Formula & Space group & Theory & Remark & Result \\
\hline
Hf3ZrRh2 & P4mm & r²SCAN & - & ⟨V$_{Bader}$⟩(Hf) 16.6 Å³; ⟨V$_{Bader}$⟩(Zr) 16.2 Å³; ⟨V$_{Bader}$⟩(Rh) 22.2 Å³ \\
TiZrCrO$_6$ & No. 102 & r2SCAN+SOC & - & magnetocrystalline anisotropy constant 0.13 MJ/m³; anisotropy energy E$_{ani}$ 0.077 meV per magnetic atom; anisotropy field 1.3 T; magnetic hardness parameter √(K/(μ₀M_s²)) 1.67; theoretical limit of the magnetic energy product (BH)_max 11 kJ/m³; spin magnetisation 0.24 T \\
LiMnAlH6 & P21/c & r²SCAN & - & magnetic moment 0.0 μB/atom \\
PuTlSe$_4$ & No. 125 & r2SCAN+rVV10 shifted to the HSE06 gap & - & theoretical E$_{onset}$ − E$_g$ 0.18 eV; direct absorption onset at α = 10 μm⁻¹ 2.95 eV; optical absorption coefficient for vertical transitions at a wavelength of 589 nm 7.3 per μm; theoretical maximum power conversion efficiency of a 0.5 μm thick solar cell from direct absorption 24.6 % \\
PdTeIBr & No. 2 & r²SCAN & - & r2SCAN band gap without spin-orbit coupling 0.49 eV \\
Sr3Al2Si4 & C2/m & r²SCAN & - & ⟨q$_{Bader}$⟩(Sr) 1.32 e; ⟨q$_{Bader}$⟩(Al) 1.20 e; ⟨q$_{Bader}$⟩(Si) -1.59 e \\
ZnCuRh$_2$Sr$_4$ & No. 187 & r2SCAN+rVV10 & - & formation energy per atom -0.3 eV per atom \\
RhRuScSi$_2$ & No. 119 & r²SCAN & - & Sc-3d N(E$_F$) per eV per Sc atom 0.56; Ru-4d N(E$_F$) per eV per Ru atom 0.36; Rh-4d N(E$_F$) per eV per Rh atom 0.20; Si-3p N(E$_F$) per eV per Si atom 0.14 \\
PdCa$_2$F$_6$ & No. 136 & HSE & - & theoretical min. direct gap 4.28 eV \\
Al$_3$PtRh$_2$Zr$_3$ & No. 189 & r²SCAN & metallic, and in good metals electrons carry most of the heat & Pugh ratio (K/G) 2.87; longitudinal wave speed c$_L$ 5.43 km/s; transverse elastic wave velocity v$_t$ 2.65 km/s; average elastic wave velocity v$_m$ 2.98 km/s; Debye temperature T$_D$ 342 K; κ$_L$,min 0.89 W m-1 K-1 \\
Sn$_2$Zn$_2$Au$_4$Ca$_3$ & No. 164 & r²SCAN & - & ρλ product along the least favorable axis 27.0 ×10⁻¹⁶ Ω m² \\
Ni$_2$ZrSi$_2$ & No. 139 & r²SCAN & - & Zr-4d N(E$_F$) per eV per Zr atom 0.78; Ni-3d N(E$_F$) per eV per Ni atom 0.60; Si-3p N(E$_F$) per eV per Si atom 0.19 \\
IrNiBa$_2$ & No. 160 & r2SCAN+rVV10 & - & net magnetization 0.058 T; spin polarization of the density of states at the Fermi level 35 % \\
Ga$_5$Ag$_3$ & No. 25 & r²SCAN & - & ⟨V$_{Bader}$⟩(Ag) 17.9 Å³; ⟨V$_{Bader}$⟩(Ga) 17.0 Å³ \\
C$_8$H$_8$O$_{14}$P$_2$Sn$_4$ & No. 14 & r2SCAN+SOC & - & hole-band spin splitting 0.00 meV; valence-band spin-splitting constant 0.00 eV Å; conduction-electron spin splitting 0.00 meV; conduction-band spin-splitting coefficient α 0.00 eV Å \\
B$_3$N$_3$H$_6$Cl$_6$ & No. 62 & r2SCAN+rVV10 & - & shortest N–H bond length 1.02 Å; shortest B–N bond length 1.56 Å; shortest B–Cl bond length 1.84 Å \\